Simulation summary

[DFT-PBE] Ni2PdIrSi4 (Pm, #6): average of the 10 shortest interatomic distances from the Ir site = 2.581 Å